Task: estimate the r²SCAN result for ordered In0.5Ga0.5S (C2/c).
Answer: energy of formation -0.7 eV per atom

Task: estimate the LDA result for a (0001) thin film of YbAl2Ge2 (approx. thickness 14 Å, In instead of the outermost Al).
Answer: work function 4.1 eV